First-principles data

PBEsol predicts that Ti3Os4Ge in Im-3m has a modulus of rigidity (G) of 138 GPa and a Young's modulus E of 353 GPa.